Within ωB97M-V//ωB97X-D3(BJ), gaseous Mo(NtBu)(NH2)2 (name: diamido(tert-butylimido)molybdenum) (remark: a ground state's spin is unsure) is found to have an energy change of the cation on relaxation from the neutral geometry of -0.06 eV.
Within ωB97M-V//ωB97X-D3(BJ), gaseous AsClBr (name: bromochloroarsenic) is found to have an energy change of the cation on relaxation from the neutral geometry of -0.15 eV.
gaseous WO2I (name: iododioxotungsten) was studied in ωB97M-V//ωB97X-D3(BJ), where its energy change of the cation on relaxation from the neutral geometry equals -0.44 eV.
gaseous CoCl(tmeda) (name: chloro(tetramethylethylenediamine)cobalt) was studied in ωB97M-V//ωB97X-D3(BJ) (remark: an electronic state is unsure), where its energy change of the cation on relaxation from the neutral geometry equals -0.21 eV.
Within ωB97M-V//ωB97X-D3(BJ), gaseous IrCp(NCMe) (name: (acetonitrile)(cyclopentadienyl)iridium) is found to have an energy change of the cation on relaxation from the neutral geometry of -0.26 eV.
Within ωB97M-V//ωB97X-D3(BJ), gaseous SnMe(OMe)3 (name: trimethoxo(methyl)tin) is found to have an energy change of the cation on relaxation from the neutral geometry of -0.82 eV.
gaseous MoCp2H2 (name: bis(cyclopentadienyl)dihydridomolybdenum) was studied in ωB97M-V//ωB97X-D3(BJ), where its energy change of the cation on relaxation from the neutral geometry equals -0.19 eV.
Within ωB97M-V//ωB97X-D3(BJ), gaseous AcOH (name: acetic acid) is found to have an energy change of the cation on relaxation from the neutral geometry of -0.28 eV.